Calculated properties

Task: estimate the PBEsol result for a neutral native tin interstitial (Snᵢ) in ZnSn₂ (Fm-3m) (24-site supercell) (remark: doubtful).
Answer: near-Fermi-level density of states (DOS, window half-width ≈ 0.4 eV) 0.472 states/eV per atom

Task: estimate the r²SCAN result for substitutional zinc on the aluminum site (Zn_Al) in trititanium aluminide (Ti₃Al) (I4/mmm) (1 in every 9 substituted).
Answer: near-Fermi-level density of states (DOS, window half-width ≈ 0.4 eV) 0.994 states/eV per atom

Q: What does optB88-vdW give for a neutral P vacancy in Sc2Rh5P2 (P4/mmm) (36-atom cell)?
A: The near-Fermi-level density of states (DOS, window half-width ≈ 0.4 eV) is 0.602 states/eV per atom.

Task: estimate the r²SCAN result for Ti4InN2Se (Amm2).
Answer: near-Fermi-level density of states (DOS, window half-width ≈ 0.4 eV) 0.505 states/eV per atom

Task: estimate the HISS result for the neutral strontium vacancy (V_Sr) (9-fold site) in BaSr₃Pd (I4mm) (25-site supercell).
Answer: near-Fermi-level density of states (DOS, window half-width ≈ 0.4 eV) 0.704 states/eV per atom

Task: estimate the SCAN result for SnGe₄Si (Pm).
Answer: near-Fermi-level density of states (DOS, window half-width ≈ 0.4 eV) 0.052 states/eV per atom

Task: estimate the PBEsol result for substitutional hydrogen on the nitrogen site (H_N) (site 2 of 2) in Al₈C₃N₄ (R-3m) (1 in every 12 substituted).
Answer: near-Fermi-level density of states (DOS, window half-width ≈ 0.4 eV) 0.109 states/eV per atom

Q: What does LDA give for Sr₃CaAl₈ (Cm)?
A: The near-Fermi-level density of states (DOS, window half-width ≈ 0.4 eV) is 0.510 states/eV per atom.

Task: estimate the rev-vdW-DF2 result for HfTi₂Te₅Se (Cc).
Answer: near-Fermi-level density of states (DOS, window half-width ≈ 0.4 eV) 0.498 states/eV per atom and E_mix (ref. HfTi₂Se₆ and HfTi₂Te₆, both P-31c) 4.008 meV/atom

Q: What does r²SCAN+rVV10+SOC give for a neutral platinum antisite on the palladium site (Pt_Pd) (site 7 of 7) in PtPd₁₄Bi (Amm2) (32-site supercell)?
A: The near-Fermi-level density of states (DOS, window half-width ≈ 0.4 eV) is 1.399 states/eV per atom.

Q: What does SOGGA give for SrCa₂ZnN (Pmmm)?
A: The near-Fermi-level density of states (DOS, window half-width ≈ 0.4 eV) is 0.709 states/eV per atom.

Q: What does PBEsol give for Cu substituting for Au in Au12Ge (Im-3) (4.17% Cu) (remark: doubtful)?
A: The near-Fermi-level density of states (DOS, window half-width ≈ 0.4 eV) is 0.355 states/eV per atom.

Q: What does r²SCAN give for LaRhAl4Si2 (P4/mmm)?
A: The near-Fermi-level density of states (DOS, window half-width ≈ 0.4 eV) is 0.287 states/eV per atom.

Task: estimate the HSE06 result for substitutional hafnium on the niobium site (Hf_Nb) in NbVMo₆ (Amm2) (1 in every 4 substituted).
Answer: near-Fermi-level density of states (DOS, window half-width ≈ 0.4 eV) 0.416 states/eV per atom

Q: What does MS-PBEl give for Bi substituting for Si (site 1 of 3) in VNi2Si3 (P-4m2) (16.7% Bi)?
A: The near-Fermi-level density of states (DOS, window half-width ≈ 0.4 eV) is 0.491 states/eV per atom, the spin polarization P close to the Fermi level is 30.17 %, the total magnetization of the cell is 2.772 μ_B and the max. atomic spin moment ms is 1.334 μ_B.

Task: estimate the r²SCAN+D3(BJ)+SOC result for Pt₃AgCu₂Al₂ (Pmmm).
Answer: near-Fermi-level density of states (DOS, window half-width ≈ 0.4 eV) 0.246 states/eV per atom